{"formula": "orthorhombic germanium disulfide (201) surface", "sg": "Cmcm", "xc": "r²SCAN", "remark": "perhaps lowered by a distortion", "surface formation energy [J/m2]": 0.1}
{"formula": "rhombohedral lithium hexafluoroantimonate (11-20) surface", "sg": "R-3", "xc": "r2SCAN+rVV10", "surface formation energy [J/m2]": 0.4}
{"formula": "half-Heusler TiIrAs (111) surface", "sg": "F-43m", "xc": "GGA-PBEsol", "remark": "may be polar", "surface formation energy [J/m2]": 1.8}
{"formula": "ZrReSi", "sg": "P-62m", "case": "(10-10) surface", "xc": "r²SCAN", "surface formation energy [J/m2]": 2.9}
{"formula": "hexagonal Ba2Sr3Si7 (0001) surface", "sg": "P-62m", "xc": "r²SCAN", "surface formation energy [J/m2]": 0.6}
{"formula": "β-tellurium dioxide (100) surface", "sg": "Pbca", "xc": "r²SCAN", "surface formation energy [J/m2]": 0.1}
{"formula": "cubic Pt2Al3Si (110) surface", "sg": "Pn-3m", "xc": "r²SCAN", "surface formation energy [J/m2]": 1.5}
{"formula": "orthorhombic Na2CrN2 (100) surface", "sg": "Ibam", "xc": "GGA-PBEsol", "surface formation energy [J/m2]": 0.6}
{"formula": "trigonal NaAgF2 (01-12) surface", "sg": "P3m1", "xc": "r²SCAN", "remark": "perhaps lowered by a distortion", "surface formation energy [J/m2]": 0.5}
{"formula": "rhombohedral CaPb(BO3)2 (01-12) surface", "sg": "R-3", "xc": "r²SCAN", "surface formation energy [J/m2]": 0.8}
{"formula": "cubic Sn2ClF3 (211) surface", "sg": "P213", "xc": "r²SCAN", "surface formation energy [J/m2]": 0.3}
{"formula": "hexagonal MnFeB (11-23) surface", "sg": "P63mc", "case": "no spin", "xc": "GGA-PBEsol", "surface formation energy [J/m2]": 3.5}
{"formula": "trigonal Sr2As3O9I (0001) surface", "sg": "P-3", "xc": "r2SCAN+rVV10", "surface formation energy [J/m2]": 0.1}
{"formula": "MoP2S2", "sg": "P3m1", "case": "(10-13) surface", "xc": "r2SCAN+rVV10", "remark": "may be polar", "surface formation energy [J/m2]": 1.0}
{"formula": "orthorhombic Ca2ZrS4 (101) surface", "sg": "Pnma", "xc": "r2SCAN+rVV10", "surface formation energy [J/m2]": 0.8}
{"formula": "InGa7As8", "sg": "F-43m", "case": "(100) surface", "xc": "r²SCAN", "surface formation energy [J/m2]": 0.9}
{"formula": "hexagonal VZn2 (10-12) surface", "sg": "P6/mmm", "xc": "r2SCAN+D4", "surface formation energy [J/m2]": 1.8}
{"formula": "rhombohedral boron carbide (02-21) surface", "sg": "R-3m", "xc": "r²SCAN", "remark": "perhaps lowered by a distortion", "surface formation energy [J/m2]": 0.1}
{"formula": "monoclinic RbSc(CO3)2 (10-1) surface", "sg": "C2/c", "xc": "r²SCAN", "surface formation energy [J/m2]": 0.4}
{"formula": "tetragonal Ag2MgSiTe4 (121) surface", "sg": "I-4", "xc": "r2SCAN+rVV10", "remark": "may be polar", "surface formation energy [J/m2]": 0.5}
{"formula": "orthorhombic nitrogen dioxide (111) surface", "sg": "Pnma", "xc": "r2SCAN+rVV10", "remark": "perhaps lowered by a distortion", "surface formation energy [J/m2]": 0.2}
{"formula": "orthorhombic VCo3Pd2 (001) surface", "sg": "Pmmm", "xc": "r²SCAN", "surface formation energy [J/m2]": 2.0}
{"formula": "orthorhombic AgBiS (100) surface", "sg": "Pnma", "xc": "r2SCAN+rVV10", "surface formation energy [J/m2]": 0.4}
{"formula": "orthoferrite TmFeO3 (001) surface", "xc": "r2SCAN+U", "surface formation energy [J/m2]": 1.6}